DFT results

Compound, Space group, System, Functional, Work function [eV]
rhombohedral NiLaO₃, -, "(11-20) slab, 8.1 Å film", r²SCAN, 5.85
rhombohedral Zn₃Sc₄Si, R-3m, "(10-10) slab, 6.7 Å film", r2SCAN+D3(BJ), 3.56
RuWV₄, -, "slab cut parallel to the (110) plane, about 8 Å thick, with Os for the outermost Ru", LDA, 5.00
La3In2Ge, -, "(10-10) film, about 9 Å thick (on the ordered crystal's own axes), with Mg for the outermost In", r²SCAN, 3.20
tetragonal Pd₇ScGe₂, I4/mmm, "(100) slab, 4.0 Å film", r²SCAN, 4.36
tetragonal YGeS, P4/nmm, "(101) slab, 17.2 Å film", vdW-DF-cx, 4.42
tetragonal CuHoAs₂, P4/nmm, "(100) slab, 3.9 Å film", PBEsol, 4.50
monoclinic Ir₂La₃Ca₂, C2/m, "(110) slab, 7.5 Å film", PBEsol, 2.91
hexagonal Al₃AgSc₃Ge₂, P-62m, "(10-10) slab, 17.5 Å film", HSE06, 3.22
hexagonal PtRhLa₂P₂, P-6m2, "(11-20) slab, 4.1 Å film", GAM, 3.50
tetragonal HfSc₂Ge₂, P4/mbm, "(100) slab, 7.1 Å film", r²SCAN, 3.63
Pt7Ag5, C2/m, "(001) surface, 13.7 Å film", v2-sregTM, 5.31